Simulation summary

SrPbHfTiO6 (Pmmm, orthorhombic) by MACE-MPA-0 (machine-learned potential) (remark: doubtful: the cell and its end members may not have kept one structure) → energy of mixing ΔE_mix (reference states: Sr2HfTiO6 and Pb2HfTiO6, both in space group P4/mmm) -2.489 meV atom⁻¹